DFT results

Formula, Space group, Case, Functional, Calculated energy band gap [eV]
ordered Ga0.875Al0.125S, P3m1, +0.5% uniaxial deformation along [11-20], HSE06+D3(BJ), 1.96